Q: What does transition-state theory on ωB97M-V//r2SCAN+rVV10 give for diethyl disulfide adsorbed on methylated a-SiO2 slab modeling SiOCH, bearing 2.8 Si-CH3 groups and 1.4 OH groups per nm² (1.45 nm² cell, gas at 10 Pa) (remark: not checked against measurements; one patch of a glass that a learned potential made; the slab may have a lower form)?
A: The log10 of the equilibrium fractional coverage by the intact molecule, ignoring reactions (250 °C) is -6.2.

Q: What does r2SCAN+rVV10 give for the reaction O-[C6H11]* + Hf(NMe2)4 → O-Hf(NMe2)3* + [C6H11]NMe2 (Hf(NMe2)4 = tetrakis(dimethylamido)hafnium) at a full inhibitor layer of 3-hexyne (bound by hexyne + H* → C6H11*; 2.5 per nm²), less one molecule per cell, on amorphous HfO2 with 6.7 OH per nm² (1.19 nm² cell) (remark: an unconfirmed saddle; one patch of a glass that a learned potential made)?
A: The reacting C-N distance at the transition state is 1.48 Å, the reacting Hf-O distance at the transition state is 2.04 Å, the reacting C-O distance at the transition state is 1.83 Å and the reacting Hf-N distance at the transition state is 2.41 Å.

Task: estimate the ωB97M-V/C-PCM//B3LYP-D4 result for the aqueous oxidation of the Si-Sn bond of SiF3-SnH3 (a cluster model of SiGeSn) by HO2⁻ (3 further explicit waters, etchant at 1 mol/L, multistep oxidation) (remark: this method missed its lab check; the change with temperature is unreliable; B3LYP-D4 and ωB97M-V disagree, so the saddle may be misplaced).
Answer: log10 of the Eyring rate per bond in s⁻¹ (80 °C, 1 mol/L of etchant) 5.8

Task: estimate the optB88-vdW//rev-vdW-DF2 result for the reaction Ru(Me-amd)* → Ru* + Me-amd* on Ru(0001) (Me-amd: N,N'-dimethylacetamidinate) (remark: the same calculation in rev-vdW-DF2 missed its lab check).
Answer: activation barrier from the adsorbed reactant 0.22 eV